DFT results

monoclinic HfO2 (P2_1/c, No. 14), complex of a substitutional indium impurity at the hafnium site and a substitutional zirconium impurity at the hafnium site, charge 0, spin 1/2, about C1 symmetry, nucleus: O with 3 Hf at 2.16 to 2.25 Å and 1 In at 2.21 Å, 2.62 Å from the atom with the most spin | DD-PBE0 on HSE06 geometries | isotropic ¹⁷O hyperfine coupling a: -1.22 MHz | axial ¹⁷O hyperfine coupling b (A∥ = a + 2b): -4.00 MHz | quadrupole coupling eQVzz/h of ¹⁷O: -1.25 MHz | net spin on the atom (in its Voronoi cell): 0.021 electrons
theta-Al2O3 (C2/m, No. 12), complex of a missing aluminum atom and the hydrogen interstitial, charge +1, spin 3/2, on the Al site with 4 O at a mean 1.77 Å, about Cs symmetry, nucleus: O with 3 Al at 1.75 to 1.85 Å, 2.65 Å from the atom with the most spin, mean of 2 alike | DD-PBE0 on HSE06 geometries | isotropic ¹⁷O hyperfine coupling a: -2.72 MHz | axial ¹⁷O hyperfine coupling b (A∥ = a + 2b): -1.50 MHz | quadrupole coupling eQVzz/h of ¹⁷O: 3.71 MHz | net spin on the atom (in its Voronoi cell): 0.025 electrons
monoclinic ZrO2 (P21/c), Nb on Zr's site next to interstitial O, charge -2, spin 1/2, about C1 symmetry, nucleus: O with 1 Nb at 2.04 Å, 3 Zr at 2.14 to 2.85 Å and 1 O at 2.32 Å, 2.04 Å from the atom with the most spin | PBEsol on HSE06 geometries | isotropic ¹⁷O hyperfine coupling a: 0.79 MHz | axial ¹⁷O hyperfine coupling b (A∥ = a + 2b): -4.06 MHz | quadrupole coupling eQVzz/h of ¹⁷O: -1.82 MHz | net spin on the atom (in its Voronoi cell): 0.027 electrons
HfZrO4 (Pc, No. 7), complex of a substitutional yttrium impurity at the zirconium site and the hydrogen interstitial, polar orthorhombic phase, Hf and Zr in alternate (001) planes, charge -1, spin 1/2, about C1 symmetry, nucleus: O with 1 H at 1.01 Å, 2 Hf at 2.11 to 2.25 Å and 1 Y at 2.36 Å, 3.32 Å from the atom with the most spin | PBEsol on HSE06 geometries (remark: this charge is never the stable one) | isotropic ¹⁷O hyperfine coupling a: -76.5 MHz | axial ¹⁷O hyperfine coupling b (A∥ = a + 2b): -10.1 MHz | quadrupole coupling eQVzz/h of ¹⁷O: -5.78 MHz | net spin on the atom (in its Voronoi cell): 0.064 electrons